SbSc2Se (space group Pmmn)
functional: r²SCAN
colour CIELAB (L*): 67
colour CIELAB (a*): -1
colour CIELAB (b*): -2
colour CIELAB (C*): 2

AlCuGe2La (space group I-4m2)
functional: r²SCAN
colour CIELAB (L*): 79
colour CIELAB (a*): 0.00
colour CIELAB (b*): 4
colour CIELAB (C*): 4

AlCaMgY (space group P4mm)
functional: r²SCAN
colour CIELAB (L*): 79
colour CIELAB (a*): 1
colour CIELAB (b*): 1
colour CIELAB (C*): 1

Hf3IrNi2 (space group Cmmm)
functional: r²SCAN
colour CIELAB (L*): 73
colour CIELAB (a*): -1
colour CIELAB (b*): 7
colour CIELAB (C*): 7

Hf3N4Sc (space group Pm-3m)
functional: r²SCAN
colour CIELAB (L*): 97
colour CIELAB (a*): -5
colour CIELAB (b*): 13
colour CIELAB (C*): 14

ordered Ni3Sn0.5Ge0.5 (space group P4/mmm)
functional: r²SCAN
colour CIELAB (L*): 85
colour CIELAB (a*): -1
colour CIELAB (b*): 11
colour CIELAB (C*): 11

BaRuAs (space group P4/nmm)
functional: r2SCAN+rVV10
colour CIELAB (L*): 65
colour CIELAB (a*): 7
colour CIELAB (b*): -5
colour CIELAB (C*): 9

TiNiPtGa (space group F-43m)
functional: r²SCAN
colour CIELAB (L*): 75
colour CIELAB (a*): 1
colour CIELAB (b*): 1
colour CIELAB (C*): 1